Computed values

ωB97M-V//r2SCAN+rVV10 run on methylated amorphous SiO2 as a model for SiOCH, with 2.8 Si–CH3 nm⁻² and 1.4 OH nm⁻², reaction AcOH → OAc* + H* (by O-H scission, opening one of the surface's Si-O bonds; AcOH = acetic acid), 1.45 nm² supercell (remark: not checked against measurements; one patch of a glass that a learned potential made; the slab may have a lower form) finished: energy of the adsorbed products relative to the separated reactants = -0.12 eV
RPBE//r2SCAN+rVV10 run on otherwise H-passivated Si(110) surface, reaction PH2C(CH3)3(g) → PH2* + C(CH3)3* (dissociative adsorption) at two bonded surface atoms (bare Si and bare Si), 1.25 nm² surface cell (remark: not checked against measurements) finished: reaction energy relative to the separated reactants = -0.54 eV
RPBE//rev-vdW-DF2 run on CH3CH_ads → CH2CH_ads + H_ads on silicon-terminated tetragonal MoSi2(112) (remark: not checked against measurements) finished: reaction energy at infinite separation of the adsorbed species = -0.13 eV
optB88-vdW//r2SCAN+rVV10 run on OH-covered wurtzite CoO(0001) (5.7 bridging OH/nm²) as a model for the native oxide on Co, reaction HfCl4 → HfCl3* + Cl* at a full inhibitor layer of butanethiol (bound by BuSH + OH* → C4H9S* + H2O; 5.7 per nm²), less one molecule per cell,, 1.40 nm² supercell (remark: not checked against measurements; in the adsorbed product the ligand only bridges to the surface; other bonds change too; this method nearly closes the oxide's gap) finished: energy of the adsorbed products relative to the separated reactants = -0.88 eV
r2SCAN+rVV10//rev-vdW-DF2 run on the reaction HCOOH* + I* → HCOO* + HI* on Mo(321) (remark: not checked against measurements) finished: reaction energy at infinite separation of the adsorbed species = 1.26 eV
r2SCAN+rVV10 run on clean Si(001)-2×1, reaction AsH2C(CH3)3(g) → AsHC(CH3)3* + H* (dissociative adsorption; AsHC(CH3)3 goes to the Si atom and H to the Ge atom) at neighbouring atoms of two dimers in one row (bare Si and bare Ge), 2.36 nm² cell (remark: not checked against measurements; a state with two lone dangling bonds may have a lower, spin-polarized form) finished: reaction energy relative to the separated reactants = -2.03 eV
RPBE//rev-vdW-DF2 run on decomposition of adsorbed CCHCCHCO to adsorbed CHCCHC and adsorbed CO on the Ru(0001) surface (remark: not checked against measurements) finished: reaction energy at infinite separation of the adsorbed species = -0.72 eV
optB88-vdW//rev-vdW-DF2 run on C6* (chain) → CCCCC* + C* on Ir(211), chain-C6: a chain of bare carbon atoms (remark: not checked against measurements) finished: reaction energy at infinite separation of the adsorbed species = -0.72 eV
rev-vdW-DF2//r2SCAN+rVV10 run on clean (100)-oriented TiN surface, reaction Ru(EtCp)2 → C14H17Ru* + H* (by C-H scission, on the surface's metal atoms; Ru(EtCp)2 = bis(ethylcyclopentadienyl)ruthenium) at a full inhibitor layer of N,N-dimethylaniline (bound by PhNMe2 → C8H10N* + ½ H2; 2.2 per nm²), 1.78 nm² supercell (remark: not checked against measurements) finished: energy of the adsorbed products relative to the separated reactants = 1.90 eV
RPBE//rev-vdW-DF2 run on reaction CoCp(CO)2* → Co(CO)2* + (Cp)* on Si-terminated CoSi2(111) (remark: this method puts whole depositions too far uphill) finished: reaction energy at infinite separation of the adsorbed species = -0.79 eV
r2SCAN+rVV10//rev-vdW-DF2 run on reaction ScCl* → Sc* + Cl* on Al/Sc-terminated Al3Sc(111) precovered with 12.1 N per nm², surface cell area 1.16 nm² (remark: this method puts whole depositions too far uphill; the surface itself rearranges; the layer rearranges into a higher form than its reference, and a lower one may exist; the layer rearranges into a lower form than its reference; the layer has a lower arrangement that the search missed; may include a further rebuilding of the surface) finished: reaction energy at infinite separation of the adsorbed species = 0.58 eV
optB88-vdW//rev-vdW-DF2 run on AlH2Cl* dissociation to AlHCl* + H* on the NiAl(110) surface exposing both Al and Ni (remark: this method puts whole depositions too far uphill) finished: reaction energy at infinite separation of the adsorbed species = -0.15 eV
RPBE//r2SCAN+rVV10 run on OH-terminated amorphous InGaZnO4 (6.9 OH/nm²), reaction O-H* + WF6 → O-WF5* + HF (first ligand exchange), 1.16 nm² surface cell (remark: not checked against measurements; one patch of a glass that a learned potential made) finished: energy of reaction from isolated reactants to isolated products, at the best site identified = 0.53 eV
RPBE//rev-vdW-DF2 run on reaction Al(CH3CH(CH2)CH3)(EtCp)* → Al(CH3CH(CH2)CH3)* + (EtCp)* on Al/Ir-terminated IrAl(110) (remark: this method puts whole depositions too far uphill) finished: reaction energy at infinite separation of the adsorbed species = -0.38 eV
HSE06-D3(BJ)//r2SCAN+rVV10 run on hydroxylated (-111) surface of monoclinic HfO2, with 2.3 terminal OH, 2.3 bridging OH and 2.3 H2O per nm², etch step HBr(g) → Br (on 1 Hf) + H (on 1 O) (HBr splitting its H-Br bond, starting over Hf and O), 1.31 nm² surface cell (remark: not checked against measurements) finished: reaction energy from the separated reactants to the product = -1.73 eV, overall reaction energy of the same dissociative step from non-interacting reactants to the most stable final state found (which may not be bonded as written) = -1.81 eV
optB88-vdW//rev-vdW-DF2 run on decomposition of adsorbed CH3CCH to adsorbed CH3CC and adsorbed H on the nitrogen-terminated (10-11) face of ε-TaN (remark: not checked against measurements) finished: reaction energy at infinite separation of the adsorbed species = 0.01 eV
optB88-vdW//rev-vdW-DF2 run on surface reaction Ti(N(CH3)2)Cl2(ads) → TiCl2(ads) + N(CH3)2(ads) on Al-terminated γ-TiAl(110) (remark: this method puts whole depositions too far uphill) finished: reaction energy at infinite separation of the adsorbed species = 0.32 eV
rev-vdW-DF2//r2SCAN+rVV10 run on a-Si3N4 slab terminated by NH2 (4.3 nm⁻²) and NH (4.3 nm⁻²), reaction [C2H3O2]* + Hf(NO3)4 → NO3* + [C2H3O2]Hf(NO3)3 at a full inhibitor layer of acetic acid (bound by AcOH + NH2* → C2H3O2* + NH3; 4.3 per nm²), 1.16 nm² supercell (remark: not checked against measurements; its edge-sharing tetrahedra may be unusually reactive; one patch of a glass that a learned potential made; the slab has a lower form) finished: energy of the separated products relative to the separated reactants = 0.88 eV
r2SCAN+rVV10 run on amorphous Ta2O5 with 4.7 OH per nm², reaction O-H* + HfCl4 → O-HfCl3* + HCl at a full inhibitor layer of acetic acid (bound by AcOH + OH* → C2H3O2* + H2O; 3.9 per nm²), less one molecule per cell,, 1.27 nm² cell (remark: not checked against measurements; one patch of a glass that a learned potential made; other bonds change too; the slab has a lower form) finished: energy of the adsorbed products relative to the separated reactants = -1.82 eV, energy of the separated products relative to the separated reactants = -1.36 eV
r2SCAN on r2SCAN+rVV10 geometries run on amorphous SiCN:H dielectric whose H atomic fraction is 39% (represented by Si36N22C28H54), reaction Si-CH3 + NH3 → Si-NH2 + CH4 of one molecule with one Si-CH3 bond, single site chosen for a low-energy transition state: bond length 1.87 Å, Si under attack with 2 N and 2 C neighbors, departing C with 3 H and 1 Si neighbors and angles to the bond of 109°, 110° and 114° (remark: the same calculation in r2SCAN+rVV10 missed its lab check on reaction energies; the glass is a bond-switching model) finished: reaction energy (relative to the gas-phase molecule and pristine glass, by-product in the gas phase, negative if exothermic) = -0.94 eV
optB88-vdW//rev-vdW-DF2 run on the reaction Al(CH3)* → Al* + CH3* on W(110) (remark: this method puts whole depositions too far uphill) finished: reaction energy at infinite separation of the adsorbed species = 0.06 eV
rev-vdW-DF2 run on reaction Rh(hfac)(CO)2* + O* → Rh(hfac)(CO)* + CO2* on Rh(111), hfac: hexafluoroacetylacetonate (remark: this method puts whole depositions too far uphill) finished: reaction energy at infinite separation of the adsorbed species = 1.03 eV
optB88-vdW//rev-vdW-DF2 run on *CF2C(O)CC(CF3)O → *CF3C(O)CC(CF)O + *F on theta-CuAl2(001) (Al-terminated) (remark: not checked against measurements; the surface itself rearranges) finished: reaction energy at infinite separation of the adsorbed species = -1.87 eV
r2SCAN+rVV10//rev-vdW-DF2 run on surface reaction Al(N(CH3)2)2(ads) + RhCl3(ads) → Al(N(CH3)2)2Cl(ads) + RhCl2(ads) on Al/Rh-terminated RhAl(110) (remark: this method puts whole depositions too far uphill) finished: reaction energy at infinite separation of the adsorbed species = -1.04 eV
rev-vdW-DF2 run on CH3CH2CH2CH* → CH3CH2CH2C* + H* on Si-terminated HfSi(210) (b < c < a) (remark: not checked against measurements) finished: reaction energy at infinite separation of the adsorbed species = 0.40 eV
RPBE//rev-vdW-DF2 run on surface reaction AlBr(ads) + H(ads) → Al(ads) + HBr(ads) on Al-terminated Al3Ti(110) (remark: this method puts whole depositions too far uphill) finished: reaction energy at infinite separation of the adsorbed species = 1.48 eV
HSE06-D3(BJ)//r2SCAN+rVV10 with a ωB97M-V cluster correction run on Ge(001) surface with a 2×1 surface unit cell and Cl termination, reaction SiH3(g) + Cl* → SiH3Cl(g) (abstraction by a radical) at a surface Ge atom, 2.56 nm² surface cell (remark: not checked against measurements) finished: overall reaction energy, from separated reactants to separated products = -1.18 eV, product-complex energy relative to the separated reactants (products adsorbed, not yet desorbed) = -1.52 eV, E_des (product) = 0.34 eV
r2SCAN+rVV10//rev-vdW-DF2 run on reaction TiCpCl3* → Ti(cyclo[CCHCHCHCH])Cl3* + H* on Si-terminated TiSi(210) (axes b < c < a) (remark: this method puts whole depositions too far uphill; a bond is so stretched that an adsorbate may be little more than its pieces) finished: reaction energy at infinite separation of the adsorbed species = -0.22 eV
optB88-vdW//rev-vdW-DF2 run on the reaction chd* → cyclo[CH2CHCHCHCHCH]* + H* on Si-terminated C49-TiSi2(021) (axes a < c < b), chd: 1,3-cyclohexadiene (remark: not checked against measurements; the surface itself rearranges) finished: reaction energy at infinite separation of the adsorbed species = -0.04 eV
rev-vdW-DF2//r2SCAN+rVV10 run on otherwise H-passivated 4H-SiC(000-1), reaction SiH3* → SiH2* + H* (decomposition of an adsorbed fragment; the group's H moves to a surface C atom that is two bonds from its site) at two neighbouring top atoms (C-SiH3 and bare C), 0.98 nm² surface cell (remark: not checked against measurements) finished: energy of the products relative to the reactants = -0.48 eV
RPBE//rev-vdW-DF2 run on the reaction SiH2F2* → SiH2F* + F* on Si-terminated PtSi(011) (axes b < a < c) (remark: not checked against measurements) finished: reaction energy at infinite separation of the adsorbed species = -1.06 eV
r2SCAN+rVV10//rev-vdW-DF2 run on the reaction SiHN(C(CH3)(NCH3))(CH3)* → SiN(C(CH3)(NCH3))(CH3)* + H* on Sc/Si-terminated ScSi(010) (axes c < a < b) (remark: not checked against measurements; the program warned about an electronic state) finished: reaction energy at infinite separation of the adsorbed species = -0.21 eV